Simulation summary

B33 ZrNi (Cmcm, #63) / DFT (PBE) / density of states within about 0.2 eV of the Fermi level 0.680 states/eV per atom / mean Fermi velocity 3.151 10⁵ m/s
LiZnSb (P4/nmm, #129) / PBEsol+D3(BJ) / density of states within about 0.2 eV of the Fermi level 0.078 states/eV per atom